DFT-r2SCAN gives VRh4Pt2 (space group C2/m) a bulk modulus of 275 GPa.
DFT-r2SCAN gives CaTaO2N (space group #140) a bulk modulus of 201 GPa.
r2SCAN+rVV10 gives Sr3LaTe4 (space group Cmmm) a bulk modulus of 42 GPa.
DFT-r2SCAN gives Ca2Ir2ZnAl3 (space group #8) a bulk modulus of 59 GPa.